{"formula": "delafossite copper aluminum dioxide", "sg": "R-3m, #166", "case": "temperature: 300", "xc": "GGA-PBEsol", "PBEsol isotope effect P = κ_pure/κ_nat − 1 on the lattice thermal conductivity at 300 K [%]": 1.4}